Formula & Space group & Functional & Remark & Result \\
\hline
Al$_7$P$_3$AsSb$_3$ & R3m & PBEsol & doubtful: the gap is so narrow that the bands may be inverted & hole effective mass (harmonic mean over directions) 0.278 m_e \\
Cu$_3$CsSe$_2$ & P$\bar{3}$m1 & r2SCAN & - & hole effective mass (harmonic mean over directions) 0.616 m_e \\
HInS$_2$ & R3m & r2SCAN & - & hole effective mass (harmonic mean over directions) 0.952 m_e \\
CdY2SiO6 & R-3 & r2SCAN & doubtful & hole effective mass (harmonic mean over directions) 2.154 m_e \\
Al$_3$In$_3$PAs$_5$ & P3m1 & r2SCAN & - & hole effective mass (harmonic mean over directions) 0.230 m_e \\
Fr$_6$Te$_2$SeS & P3 & rMGGAC & - & hole effective mass (harmonic mean over directions) 1.473 m_e \\
Zn$_2$GeSiN$_4$ & I$\bar{4}$2m & r2SCAN & - & hole effective mass (harmonic mean over directions) 1.252 m_e \\
LuRb$_3$Cl$_6$ & R$\bar{3}$ & PBEsol & doubtful: two programs disagree under PBEsol & hole effective mass (harmonic mean over directions) 4.546 m_e \\
AlScIn2N4 & Cmmm & TM & doubtful & hole effective mass (harmonic mean over directions) 0.609 m_e \\
Mo2TeSe3 & C2/m & BEEF-vdW & - & hole effective mass (harmonic mean over directions) 1.540 m_e \\
Sn$_4$Al$_2$O$_{11}$ & P$\bar{1}$ & HSE06+D3(BJ) & doubtful & hole effective mass (harmonic mean over directions) 3.511 m_e \\
lanthanum pyrosilicate & C2/m & r2SCAN+D3(BJ)-ATM & doubtful & hole effective mass (harmonic mean over directions) 2.309 m_e \\
OsLiCsO$_4$ & I$\bar{4}$ & r2SCAN+D3(BJ) & doubtful & hole effective mass (harmonic mean over directions) 8.915 m_e \\
BaLu2ZnSe5 & I4/mcm & PBEsol & - & hole effective mass (harmonic mean over directions) 0.512 m_e; Hill shear modulus 28.87 GPa; Hill-averaged Young's modulus 75.02 GPa; elastic modulus C$_{11}$ 92.06 GPa; elastic modulus C$_{12}$ 50.41 GPa \\
GaCaSrSbO$_6$ & I$\bar{4}$ & mBEEF & doubtful & hole effective mass (harmonic mean over directions) 1.458 m_e \\
Rb2CP2 & C2/m & PBEsol & doubtful & hole effective mass (harmonic mean over directions) 1.263 m_e \\